{"formula": "second intermediate in the aqueous cleavage of the Mo-N bond of MoO2(OH)-NHMoO2OH (a cluster model of the oxidised surface of a nitride of Mo) by H3PO4", "case": "3 further explicit waters, etchant at 1 mol/L, a path on which the metal first binds the new group; at this point: with the bond whole and a new group other than water on the metal", "xc": "ωB97M-V/SMD//B3LYP-D4", "Wiberg bond index (WBI) for the Mo-N bond to the departing group": 0.42, "IAO partial charge of the central Mo [e]": 1.87, "IAO-derived partial atomic charge on the N being displaced [e]": -0.94}